Simulation summary

## wurtzite SnC, +1.5% (0001) biaxial strain, out-of-plane dimension fixed
optB88-vdW results
hole eff. mass (directional harmonic avg.): 0.141 mₑ
strain energy per atom: 6.904 meV/atom
average in-plane stress (tensile positive): 4.098 GPa

## Cu2ScGaO4 [P-3m1, No. 164]
DFT (PBE) results
remark: doubtful
hole eff. mass (directional harmonic avg.): 2.002 mₑ